h-BN [P63/mmc], Al on B's site next to C on B's site, at the measured lattice, charge 0, C1 symmetry / GGA-PBEsol / mean separation of the defect's carbon atom from 2 neighbouring nitrogen atoms 1.375 angstrom
ordered GeSe$_{0.75}$S$_{0.25}$ [P$\bar{1}$, triclinic], $\mathrm{Ru_{i}}$ defect, an ordered alloy, in the growth that favours it most, with chemical potentials relative to the elements of -1.02 eV for Ru / r2SCAN+rVV10 with HSE06 band edges (remark: a lower state may be missing; an unsure finite-size correction; not checked against measurements) / charge-state +4 formation energy (E$_F$ at the VB maximum) 1.76 eV
zinc blende Si$_{0.5}$Ge$_{0.5}$ [F$\bar{4}$3m, cubic], $\mathrm{Ag_{Si}}$ defect, an ordered alloy, charge 0, spin 1/2, about Cs symmetry, nucleus: Si with 4 Ge at 2.40 to 2.42 Å, 2.4 Å from the atom with the most spin, mean of 2 alike / HSE06 (remark: not the lowest state that a search found; not HSE06's ground state; may be spin-contaminated; sensitive to the k-mesh; rough, as it's sensitive to the k-mesh; the isotropic part lacks core polarization) / smallest-magnitude principal value of the ²⁹Si hyperfine tensor 12.8 MHz / ²⁹Si principal hyperfine coupling constant (intermediate in magnitude) 13.5 MHz / ²⁹Si A-tensor eigenvalue of greatest magnitude 20.2 MHz
third transition state in the aqueous cleavage of the Si-Si bond of SiF2-Si on an edge of a ten-atom cage cut from silicon and capped with H, as on a (100) face (a cluster model of silicon) by HF with H3O⁺, 3 further explicit waters, etchant at 1 mol/L, its parts already together, associative path; at this point: 2 H transfers / ωB97M-V/SMD//B3LYP-D4 / intrinsic atomic orbital (IAO) charge on the Si center 1.70 e / IAO partial charge of the leaving silicon atom -0.35 e